Simulation summary

When the Ge-vacancy pair (GeAl–VN) in wurtzite aluminum nitride (charge +1, spin 1/2, about Cs symmetry, nucleus: Al with 3 N at 1.86 to 1.87 Å, 3.14 Å from the atom with the most spin) is calculated with DD-PBE0 on HSE06 geometries, the quadrupole coupling constant CQ(²⁷Al) is 18.1 MHz and the spin density integrated over the atom's Voronoi cell is 0.116 electrons.